Simulation summary

optB88-vdW gives triclinic ordered In0.5Al1.5BP3 [P1] a computed largest spacing between adjacent energy levels near the Fermi level of 0.640 eV and a computed HOMO-LUMO gap of 0.640 eV.
HSE gives a neutral O vacancy (VO) (3-fold site) in trigonal Mo2FeCsO8 [P-3m1] (36-atom supercell) (remark: not the ground state) a computed largest spacing between adjacent energy levels near the Fermi level of 1.556 eV, a computed HOMO-LUMO gap of 0.695 eV, a total spin magnetic moment of the cell of 13 Bohr magnetons and a maximum site-projected spin moment of 4.049 Bohr magnetons.
r2SCAN+D4 predicts that monoclinic Ba2P7I [P21/m] has a computed largest spacing between adjacent energy levels near the Fermi level of 1.910 eV and a computed HOMO-LUMO gap of 1.910 eV.
HSE predicts that a neutral N-on-P antisite (NP) (site 2 of 5) in monoclinic AlGa5NP5 [Pm] (24-atom supercell) has a computed largest spacing between adjacent energy levels near the Fermi level of 0.933 eV and a computed HOMO-LUMO gap of 0.933 eV.
MS1 gives a neutral Mn-on-Zn antisite (MnZn) (6-fold site) in rhombohedral WZn2MnO6 [R3] (40-atom supercell) (remark: not the ground state) a computed largest spacing between adjacent energy levels near the Fermi level of 1.437 eV and a computed HOMO-LUMO gap of 1.437 eV.
HSE gives a neutral As vacancy (next to 3 Al and 1 Ga) in GaAl3As3Sb [P3m1] (32-atom cell) a computed largest spacing between adjacent energy levels near the Fermi level of 0.290 eV and a computed HOMO-LUMO gap of 0.000 eV.
GGA-PBEsol predicts that substitutional N on the O site (NO) (site 1 of 3) in monoclinic FeSeO3F [P21/c] (1 in every 24 substituted) (remark: not the ground state) has a computed largest spacing between adjacent energy levels near the Fermi level of 0.341 eV and a computed HOMO-LUMO gap of 0.341 eV.
HSE predicts that triclinic ordered Ge6.5Si0.5C [P1] has a computed largest spacing between adjacent energy levels near the Fermi level of 0.242 eV and a computed HOMO-LUMO gap of 0.242 eV.